First-principles data

formula	system	method	remark	result
cyclo[CH(SiI3)CHCHCHCH]* -> cyclo[CH(SiI2)CHCHCHCH]* + I* on Si-terminated Mo3Si(110)	-	harmonic transition-state theory on optB88-vdW//rev-vdW-DF2	the same calculation in rev-vdW-DF2 missed its lab check on barriers	log10(k1/s⁻¹), forward step, T = 200 °C 8.6; log10(k1/s⁻¹), forward step, T = 300 °C 9.3; log10(k1/s⁻¹), forward step, T = 400 °C 9.8; log10 of the reverse rate coefficient in s⁻¹ per surface site at 300 °C, for unit coverages of the reacting species 2.5; reactive sticking coefficient at 300 °C (log10) 0.0
bare Ir(111)	Zn atom (in C2H5Zn; bonded to C, and to 3 Ir of the surface) of reacted ZnEt2 (split into C2H5Zn (on Ir) and C2H5 (on Ir)), coverage 0.98 per nm²	r²SCAN ΔSCF on r²SCAN+rVV10 geometries	its lab check passed, but had no case like this; its calibration, in a metal, may not carry over; other products may be lower	Zn 2p3/2 BE (vs. EF, one-point calibration to experiment) 1020.73 eV